According to r2SCAN, Y3Ni3Zn (Cmcm) has a nearest-neighbour Ni–Ni distance of 2.45 Å, a shortest Ni–Zn distance of 2.52 Å and a shortest Y–Ni distance of 2.78 Å.

According to r2SCAN+rVV10, La6IrCl11 (C2/m) has a shortest La–Ir distance of 2.57 Å and a shortest La–Cl distance of 2.88 Å.